First-principles data

PBEsol (partly with r²SCAN force constants) + T-matrix and Boltzmann transport predicts that substitutional Zr on the B site (Zr(B)) in zinc-blende boron arsenide (off-centre Zr configuration with q = +1, phonon–electron scattering omitted) (remark: the same calculation in r2SCAN missed its lab check on dopants that give free carriers; from a small supercell, whose images affect the defect strongly) has a defect concentration nd that lowers κL by 10% at 300 K of 3.4e+17 cm^-3 and a defect concentration nd that lowers κL by 50% at 300 K of 3.5e+18 cm^-3.